{"compound": "amorphous InGaZnO4 quenched at 270 K/ps", "system": "O atom (bonded to 3 In and 1 Zn; 2.98 Å from the defect) at interstitial H (charge -1; as a hydroxyl; nearest metals Zn at 2.6 Å, Zn at 2.7 Å, Zn at 2.8 Å, In at 2.9 Å and In at 3.3 Å)", "method": "HSE06 on r2SCAN geometries", "remark": "such values missed their lab check; a learned potential made the glass; metals trap two of the electrons, and in HSE06 such forms are almost never as stable as charge +1; includes a lasting rearrangement of the glass", "¹⁷O quadrupolar coupling constant C_Q [MHz]": -1.91}
{"compound": "gas-phase dissociative ionization e⁻ + Hnacnac → nacnac⁺ (rearranged) + H + 2 e⁻", "system": "parent molecule: N,N'-dimethyl-2,4-pentanediimine (enamine), nacnac: the neutral radical of the N,N'-dimethyl-2,4-pentanediiminato ligand", "method": "ωB97M-V//ωB97X-D3(BJ)", "thermochemical onset at 0 K [eV]": 8.26}
{"compound": "parallel-plate capacitor of wurtzite-type Al0.67Sc0.33N(0001) with both Pt(111) plates grounded", "system": "8 cation planes thick, ordered alloy with zigzag chains of the rarer cation, fcc Pt strained to fit the film, abrupt single-domain model, with 1/3 N removed and 1/3 O added for each outermost cation at its top interface, polarized away from the top interface", "method": "PBEsol on r2SCAN+rVV10 geometries", "remark": "not checked against measurements", "top-interface n-type SBH change from its stoichiometric value [eV]": 0.16}
{"compound": "amorphous Si3N4 with 4.3 NH2 and 4.3 NH per nm², carrying the product of N-H* + Ru(EtCp)(dmpd) → N-Ru(EtCp)* + Hdmpd", "system": "reaction Ru(EtCp)* + H2 → RuH(EtCp)* + H* (with that H on an atom that held the fragment), 1.16 nm² cell, gas at 10 Pa", "method": "transition-state theory on optB88-vdW//r2SCAN+rVV10", "remark": "not checked against measurements; a higher saddle may lie on the way; an unconfirmed saddle; from a constrained structure, not a true saddle; its edge-sharing tetrahedra may be unusually reactive; one patch of a glass that a learned potential made; the precursor's own reaction is doubtful; the reference surface relaxed to a lower form; the slab has a lower form", "lg(k_rev/s⁻¹), T = 250 °C": 5.3}
{"compound": "amorphous In2O3", "system": "In atom (with a share of the trapped electrons; neighbours O at 2.15, 2.17, 2.51 and 2.52 Å; nearest metal In at 3.09 Å; 1.71 Å from the defect) at an O vacancy (charge 0; the missing O was bonded to 3 In; nearest metals In at 1.7 Å, In at 2.1 Å, In at 2.3 Å, In at 3.3 Å and In at 4.0 Å)", "method": "r2SCAN", "remark": "a learned potential made the glass; the structure isn't a minimum in HSE06; it may ionize in a larger cell", "s-electron gain inside the atomic sphere vs. the same atom with no defect": 0.16}
{"compound": "OH-terminated amorphous Al2O3 (7.2 OH nm⁻²)", "system": "surface O atom (bonded to 3 Al; 3.0 Å below the adsorbate-free surface's top heavy atom) beside reacted HI (split into I (with no bond to the surface) and H (on O)), coverage 0.90 × 10¹⁴ cm⁻²", "method": "r2SCAN on r2SCAN+rVV10 geometries", "remark": "one small patch, and a learned potential made the glass; the surface is metastable, as it has a lower form; other products may be lower", "net Bader charge of the oxygen atom in the ground state [e]": -1.66, "final-state Bader charge of O, including the core-hole charge [e]": -0.93}
{"compound": "amorphous indium gallium oxide with an atomic In:Ga ratio of 3:1", "system": "In atom (bonded to 5 O at 2.04 to 2.35 Å), no defects, quench #3", "method": "r2SCAN with semicore states", "remark": "such values missed their lab check, which had only other elements; a learned potential made the glass; the sign means little, as η is near 1", "QCC C_Q for In-115 [MHz]": 279}
{"compound": "adsorbate-free Si(001)-(2x1)", "system": "band of the bend of SiH bonded to three Si (2 modes per cell) at the reacting site after the step H2O(g) → OH* + H* (at the two atoms of one dimer (bare Si and bare Si)), 2.4 nm² supercell", "method": "PBEsol", "remark": "the product may have lower forms", "intensity-weighted mean harmonic frequency [1/cm]": 584}